Calculated properties

| Crystal | Space group | System | Method | Result | experiment |
|---|---|---|---|---|---|
| YTc2 | Fd-3m | - | r²SCAN | density ρ 8.55 g/cm^3; ΔE vs. competing phases 31 meV atom⁻¹; cohesive energy 5.69 eV atom⁻¹; DOS at E$_{F}$ 1.13 per eV per atom | - |
| titanium tetrafluoride (TiF$_{4}$) | I4/mmm | without spin polarization | r²SCAN+rVV10 | density ρ 3.50 g/cm^3; cohesive energy 5.30 eV atom⁻¹ | TiF4 (Pnma): density = 2.798 g/cm³ (293.7 K), cohesive energy = 5.06 eV per atom (heats of formation) |
| Ti$_{8}$Pt$_{8}$GaGe$_{4}$Si$_{3}$ | I$\bar{4}$m2 | - | r²SCAN | density ρ 9.55 g/cm^3; ΔE vs. competing phases 20 meV atom⁻¹; cohesive energy 5.78 eV atom⁻¹; DOS at E$_{F}$ 0.47 per eV per atom | - |
| Ru$_{5}$ZnAl$_{7}$ | Cmmm | - | r²SCAN | density ρ 7.17 g/cm^3; ΔE vs. competing phases 52 meV atom⁻¹; cohesive energy 5.13 eV atom⁻¹; DOS at E$_{F}$ 0.32 per eV per atom | - |
| LaOs$_{3}$IrAs$_{12}$ | R$\bar{3}$ | - | r²SCAN | density ρ 9.50 g/cm^3; cohesive energy 4.64 eV atom⁻¹ | - |
| Zr$_{2}$PbB$_{2}$ | P$\bar{6}$m2 | - | PBEsol | density ρ 8.98 g/cm^3; ΔE vs. competing phases -3 meV atom⁻¹; DOS at E$_{F}$ 0.23 per eV per atom | - |
| tin diselenide (SnSe$_{2}$) | Pnma | - | r²SCAN+rVV10 | density ρ 5.84 g/cm^3; ΔE vs. competing phases 27 meV atom⁻¹; cohesive energy 3.37 eV atom⁻¹ | SnSe2 (P-3m1): cohesive energy = 3.03 eV per atom (heats of formation); SnSe2 (trigonal, P-3m1): density = 6.01 g/cm³ |
| KBiSe$_{2}$ | Fd$\bar{3}$m | - | r²SCAN+rVV10 | density ρ 5.68 g/cm^3; ΔE vs. competing phases 18 meV atom⁻¹; cohesive energy 3.12 eV atom⁻¹ | - |
| FeCo2Pd3 | Cmmm | - | r²SCAN | density ρ 10.20 g/cm^3; ΔE vs. competing phases 81 meV atom⁻¹; cohesive energy 4.43 eV atom⁻¹; DOS at E$_{F}$ 0.62 per eV per atom | - |
| low clinoenstatite magnesium metasilicate | - | - | r²SCAN | density ρ 3.21 g/cm^3; ΔE vs. competing phases -7 meV atom⁻¹; cohesive energy 6.05 eV atom⁻¹ | density = 3.19 g/cm³ (clinoenstatite, theoretical density) |
| Sr2SnO4 | Pbam | - | r²SCAN | density ρ 5.73 g/cm^3; ΔE vs. competing phases 36 meV atom⁻¹; cohesive energy 5.21 eV atom⁻¹ | - |
| Ta$_{16}$CuGe$_{4}$C$_{8}$Se$_{8}$ | P6$_{3}$/mmc | - | r²SCAN | density ρ 11.33 g/cm^3; ΔE vs. competing phases 25 meV atom⁻¹; cohesive energy 6.85 eV atom⁻¹; DOS at E$_{F}$ 0.26 per eV per atom | - |
| nickel metavanadate (NiV$_{2}$O$_{6}$) | C2/m | - | r²SCAN+U | density ρ 3.79 g/cm^3 | - |
| CuZn$_{2}$ScO$_{4}$ | P$\bar{3}$m1 | - | r²SCAN | density ρ 5.14 g/cm^3; ΔE vs. competing phases 10 meV atom⁻¹; cohesive energy 4.89 eV atom⁻¹ | - |
| CsBa$_{24}$O$_{24}$ | Cmmm | - | r²SCAN+rVV10 | density ρ 4.93 g/cm^3; ΔE vs. competing phases 100 meV atom⁻¹; cohesive energy 5.17 eV atom⁻¹; DOS at E$_{F}$ 0.05 per eV per atom | - |
| LiTi$_{4}$S$_{8}$ | F$\bar{4}$3m | - | PBEsol | density ρ 3.14 g/cm^3; ΔE vs. competing phases 42 meV atom⁻¹; DOS at E$_{F}$ 0.44 per eV per atom | - |